First-principles data

Task: estimate the Boltzmann equation in r2SCAN+U result for rhombohedral VAl3O6 (R3) (temperature: 300, grain: 20).
Answer: mean relative phonon linewidth at 300 K (BTE, r2SCAN+U) 1.05 % and κ_C/(κ_P + κ_C) at T = 300 K (r2SCAN+U phonon BTE) 2.85 %

Task: estimate the r2SCAN+rVV10 result for tetragonal Cd5Pd5Sb (I4mm).
Answer: E_f -0.39 eV atom⁻¹